Within r2SCAN+rVV10, CsAuS in No. 63 is found to have a density of 6.21 g/cm3, a decomposition energy ΔEd (compound minus competing phases) of -37 meV per atom and a crystal binding energy relative to isolated atoms of 3.45 eV atom⁻¹. Within r2SCAN+rVV10, RbTe in No. 189 is found to have a density of 3.79 g/cm3, a decomposition energy ΔEd (compound minus competing phases) of 31 meV per atom and a crystal binding energy relative to isolated atoms of 2.67 eV atom⁻¹. MnOs in Pnma was studied in GGA-PBE, where its density equals 16.10 g/cm3, its decomposition energy ΔEd (compound minus competing phases) equals 1 meV per atom, its crystal binding energy relative to isolated atoms equals 6.17 eV atom⁻¹ and its N(EF) equals 1.01 per eV per atom. Within r²SCAN, KLuP₂S₆ in No. 4 is found to have a density of 3.28 g/cm3, a decomposition energy ΔEd (compound minus competing phases) of 7 meV per atom and a crystal binding energy relative to isolated atoms of 4.06 eV atom⁻¹.